crystal & case & method & remark & result \\
\hline
phosphosilicate glass with one P to eight Si (modelled as Si32P4O74) & reaction Si-O + H2O → Si-OH + H-O of one molecule with one Si-O bond, at one 1.62 Å bond picked for a low transition state, with the attacked Si bonded to 4 O, and the leaving O to 2 Si at an angle of 132° to the bond & r2SCAN+rVV10 & this method missed its lab check on reaction energies; the glass is a bond-switching model & reaction free energy (25 °C, 1 bar of each gas) 0.10 eV; reaction free energy (400 °C, 1 bar of each gas) 0.71 eV; reaction free energy (900 °C, 1 bar of each gas) 1.48 eV \\
silicon-rich amorphous SiN:H network in which H makes up 13% of the atoms (Si$_{52}$N$_{56}$H$_{16}$ cell) & reaction Si-Si + HF → Si-F + H-Si of one molecule with one Si-Si bond, at one 2.6 Å bond selected for low transition-state energy, attacked Si coordinated by 2 N and 2 Si, leaving Si by 1 N and 3 Si, its other bonds at 109°, 112° and 126° to the breaking bond & r2SCAN+rVV10 & this method missed its lab check on reaction energies; the glass is a bond-switching model & reaction free energy (25 °C, 1 bar of each gas) -1.15 eV; reaction free energy (400 °C, 1 bar of each gas) -0.55 eV; reaction free energy (900 °C, 1 bar of each gas) 0.22 eV \\
Si$_{44}$N$_{62}$H$_{26}$ supercell representing amorphous SiN:H with 20 at% H & reaction Si-N + CH3OH → Si-OCH3 + H-N of one molecule with one Si-N bond, at one 1.79 Å bond picked for a low transition state, with the attacked Si bonded to 1 H and 3 N, and the leaving N to 1 H and 2 Si at angles of 119° and 126° to the bond & r2SCAN+rVV10 & this method missed its lab check on reaction energies; the glass is a bond-switching model; includes a lasting rearrangement of the glass & reaction free energy (25 °C, 1 bar of each gas) -0.25 eV; reaction free energy (400 °C, 1 bar of each gas) 0.45 eV; reaction free energy (900 °C, 1 bar of each gas) 1.35 eV \\
amorphous hydrogenated silicon carbonitride (a-SiCN:H) containing 39 at.% hydrogen (Si$_{36}$N$_{22}$C$_{28}$H$_{54}$ model) & reaction Si-H + HF → Si-F + H2 of one molecule with one Si-H bond, for one typical Si–H bond of length 1.47 Å, with Si bound to 1 H and 3 N and the departing H bound to 1 Si & r2SCAN+rVV10 & this method missed its lab check on reaction energies; the glass is a bond-switching model & ΔG of reaction with the byproduct outgassed at 25 °C, 1 bar per gas -1.56 eV; ΔG of reaction with the byproduct outgassed at 400 °C, 1 bar per gas -1.47 eV; ΔG of reaction with the byproduct outgassed at 900 °C, 1 bar per gas -1.39 eV \\
a-LaAlO$_3$ & reaction La-O + NH3 → La-NH2 + H-O of one molecule with one La-O bond, at a representative 2.45 Å La–O bond, with the attacked La coordinated by 6 O, and the leaving O by 1 Al and 3 La at 99°, 112° and 121° to that bond & r2SCAN+rVV10 & this method missed its lab check on reaction energies; a learned potential made the glass; other bonds change too; the search is unsure in glasses with a metal; the attacked bond doesn't fully break & reaction free energy (25 °C, 1 bar of each gas) 2.21 eV; reaction free energy (400 °C, 1 bar of each gas) 2.85 eV; reaction free energy (900 °C, 1 bar of each gas) 3.67 eV \\
a-HfO$_2$ & reaction Hf-O + NH3 → Hf-NH2 + H-O of one molecule with one Hf-O bond, single typical site: bond length 2.25 Å, Hf under attack with 6 O neighbors, departing O with 3 Hf neighbors and angles to the bond of 106° and 140° & r2SCAN+rVV10 & this method missed its lab check on reaction energies; a learned potential made the glass; other bonds change too; the search is unsure in glasses with a metal; the attacked bond doesn't fully break & reaction free energy (25 °C, 1 bar of each gas) 1.85 eV; reaction free energy (400 °C, 1 bar of each gas) 2.50 eV; reaction free energy (900 °C, 1 bar of each gas) 3.33 eV \\
7 at.% F-doped silica glass (SiOF) modeled as Si$_{36}$F$_8$O$_{68}$ & reaction Si-O + NH3 → Si-NH2 + H-O of one molecule with one Si-O bond, one site chosen for a low TS energy: bond length 1.61 Å, Si under attack bound to 1 F and 3 O, departing O bound to 2 Si, ∠Si–O–Si = 135° & r2SCAN+rVV10 & this method missed its lab check on reaction energies; the glass is a bond-switching model & reaction free energy (25 °C, 1 bar of each gas) 0.64 eV; reaction free energy (400 °C, 1 bar of each gas) 1.21 eV; reaction free energy (900 °C, 1 bar of each gas) 1.91 eV \\
Si$_{27}$C$_{18}$O$_{45}$H$_{54}$ model of porous organosilicate glass (SiCOH) with two methyls for every three silicon atoms & reaction Si-CH3 + HF → Si-F + CH4 of one molecule with one Si-CH3 bond, scission of a representative 1.84 Å bond, with 3 O and 1 C around the attacked silicon and 3 H and 1 Si around the leaving carbon, whose other bonds lie 111°, 111° and 111° from it & r2SCAN+rVV10 & this method missed its lab check on reaction energies; the glass is a bond-switching model & ΔG of reaction with the byproduct outgassed at 25 °C, 1 bar per gas -1.44 eV; ΔG of reaction with the byproduct outgassed at 400 °C, 1 bar per gas -1.39 eV; ΔG of reaction with the byproduct outgassed at 900 °C, 1 bar per gas -1.28 eV \\
a-Si$_2$N$_2$O & reaction Si-O + HF → Si-F + H-O of one molecule with one Si-O bond, for one representative 1.61 Å Si–O bond, attacked Si coordinated by 3 O and 1 N, leaving O by 2 Si, Si–O–Si angle 122° & r2SCAN+rVV10 & this method missed its lab check on reaction energies; a learned potential made the glass; the attacked bond doesn't fully break & reaction free energy (25 °C, 1 bar of each gas) 1.34 eV; reaction free energy (400 °C, 1 bar of each gas) 1.92 eV; reaction free energy (900 °C, 1 bar of each gas) 2.67 eV \\
amorphous hydrogenated silicon carbonitride (a-SiCN:H) containing 21 at.% hydrogen (Si$_{46}$N$_{32}$C$_{26}$H$_{28}$ model) & reaction Si-N + H2O → Si-OH + H-N of one molecule with one Si-N bond, attack at Si bearing 3 N and 1 C, one 1.81 Å bond chosen as representative, leaving N attached to 3 Si with its other bonds 113° and 121° from it & r2SCAN+rVV10 & this method missed its lab check on reaction energies; the glass is a bond-switching model; other bonds change too; this glass's gap and easiest reactions may be those of defects & reaction free energy (25 °C, 1 bar of each gas) 1.60 eV; reaction free energy (400 °C, 1 bar of each gas) 2.26 eV; reaction free energy (900 °C, 1 bar of each gas) 3.09 eV \\
a-Al$_2$SiO$_5$ & reaction Al-O + HF → Al-F + H-O of one molecule with one Al-O bond, single typical site: bond length 1.8 Å, Al under attack with 4 O neighbors, departing O with 3 Al neighbors and angles to the bond of 123° and 127° & r2SCAN+rVV10 & this method missed its lab check on reaction energies; a learned potential made the glass; other bonds change too; the search is unsure in glasses with a metal; the molecule falls apart with no barrier; the attacked bond doesn't fully break & reaction free energy (25 °C, 1 bar of each gas) 0.55 eV; reaction free energy (400 °C, 1 bar of each gas) 1.15 eV; reaction free energy (900 °C, 1 bar of each gas) 1.95 eV \\
a-MgSiO$_3$ & reaction Si-O + H2O → Si-OH + H-O of one molecule with one Si-O bond, attack on Si bonded to 4 O, cleaving one typical 1.62 Å bond to O that bridges 2 Si at 122° & r2SCAN+rVV10 & this method missed its lab check on reaction energies; a learned potential made the glass; other bonds change too; the search is unsure in glasses with a metal; the attacked bond doesn't fully break & reaction free energy (25 °C, 1 bar of each gas) 1.26 eV; reaction free energy (400 °C, 1 bar of each gas) 1.92 eV; reaction free energy (900 °C, 1 bar of each gas) 2.75 eV \\